First-principles data

Compound, Symmetry, Functional, Volume [Å³ per atom]
Co4 Fe1 Pt1, "P6/mmm, hexagonal", EAM (force field), 12
Br6 Cs1 Dy1 Li1 Rb1, "Pmmm, orthorhombic", PET-OMat-S (machine-learned potential), 35